DFT results

- CuZn2InSe4 (I-42m), neutral Se vacancy, Se-rich: r2SCAN meta-GGA defect formation enthalpy ΔHf 2.91 eV
- MnPd12Ag3 (P4/mmm), neutral Mn vacancy, μ_Mn at the Mn-rich limit: r2SCAN meta-GGA defect formation enthalpy ΔHf 2.81 eV
- AgCd2AlSe4 (I-42m), neutral Ag vacancy, μ_Ag at the Ag-rich limit: r2SCAN+rVV10 defect formation enthalpy ΔHf 1.03 eV
- Ga7AlP8 (F-43m), neutral Al vacancy, μ_Al at the Al-rich limit: r2SCAN meta-GGA defect formation enthalpy ΔHf 5.33 eV
- WO3 (Pbcm), neutral O vacancy, oxygen-rich environment, lattice site 4d at (x, y, z) = (0.5, 0.74, 0.25): r2SCAN meta-GGA defect formation enthalpy ΔHf 3.59 eV
- Ca2RuO4 (Pbca), neutral O vacancy, site 8c at 0.19 0.2 0.53, O-rich: r2SCAN meta-GGA defect formation enthalpy ΔHf 4.02 eV
- BaFe2As2 (I4/mmm), neutral Fe vacancy, μ_Fe at the Fe-rich limit: r2SCAN meta-GGA defect formation enthalpy ΔHf 0.76 eV
- 3R-TaSe2 (R3m), neutral Ta vacancy, Ta-rich: r2SCAN+rVV10 defect formation enthalpy ΔHf 4.92 eV
- La2CrO6 (C2/c), neutral O vacancy, 8f position, fractional coordinates 0.0, 0.24, 0.41, oxygen-rich environment: r2SCAN meta-GGA defect formation enthalpy ΔHf 3.02 eV
- BaMo3Se3 (P6_3/m), neutral Mo vacancy, μ_Mo at the Mo-rich limit: r2SCAN meta-GGA defect formation enthalpy ΔHf -0.09 eV
- Y3BiO7 (P-1), neutral O vacancy, 2i site at (0.3, 0.07, 0.51), O-rich conditions: r2SCAN meta-GGA defect formation enthalpy ΔHf 1.71 eV
- Mg5Te4S (I-4m2), neutral S vacancy, μ_S at the S-rich limit: r2SCAN+rVV10 defect formation enthalpy ΔHf 4.73 eV
- Ba7Ir12B12 (R-3m), neutral B vacancy, 18f position, fractional coordinates 0.44, 0, 0, boron-rich environment: r2SCAN meta-GGA defect formation enthalpy ΔHf 2.00 eV
- Zr5CoPb3 (P6_3/mcm), neutral Zr vacancy, 4d position, fractional coordinates 1/3, 2/3, 0, zirconium-rich environment: r2SCAN meta-GGA defect formation enthalpy ΔHf 1.55 eV
- wurtzite BeO (P63mc), neutral Be vacancy, Be-rich: r2SCAN meta-GGA defect formation enthalpy ΔHf 9.51 eV
- orthorhombic Cu2GeSe3 (Imm2), neutral Se vacancy, Wyckoff position 2b (0, 0.5, 0.26), in the Se-rich limit: r2SCAN meta-GGA defect formation enthalpy ΔHf 1.56 eV